Simulation summary

We ran HSE03 on Cd2AsI (space group R3m) and found that its theoretical E$_{g}$^dir is 0.356 eV. We ran LDA on monoclinic RbTaO$_{3}$ (space group No. 12) (+3.6% [010] uniaxial strain) and found that its theoretical E$_{g}$^dir is 3.469 eV.